Computed values

Q: What does r2SCAN+rVV10 give for the TiTe$_2$/1L BiOI contact?
A: The unrelaxed work of adhesion is 0.219 J m-2, the vertical distance between the monolayer and the surface is 3.724 Å, the contact work function is 5.073 eV and the vacuum level (VL) shift due to the added sheet is -0.099 eV.

Task: estimate the r2SCAN meta-GGA result for a film of crystalline Ta$_3$Mo on a-ZrO$_2$, with 2 O/nm² at the interface (remark: a learned potential made the glass).
Answer: work function of the separated electrode 4.738 eV and unrelaxed W$_{sep}$ 3.332 J m-2

Q: What does HSE06 + SOC give for the MgTe$_{0.5625}$S$_{0.4375}$/AlSb heterojunction on a (110) AlSb substrate?
A: The E$_v$(MgTe0.5625S0.4375) - E$_v$(AlSb) is -1.432 eV, the calculated band gap E$_g$ of MgTe0.5625S0.4375 is 2.711 eV and the calculated band gap E$_g$ of AlSb is 1.543 eV.

Q: What does r2SCAN+rVV10 give for a tetragonal InBi(001)/hexagonal Dy(10$\bar{1}$0) stack?
A: The W$_{sep}$ is 1.96 J m-2, the shortest interfacial contact distance is 2.93 Å and the work function difference (InBi minus Dy) is 1.04 eV.